{"formula": "AlB2-type HfB₂", "case": "Na substituting for Hf (Na_Hf), 1/8 substitution", "xc": "DFT-HSE06", "substitution energy [eV]": 4.9}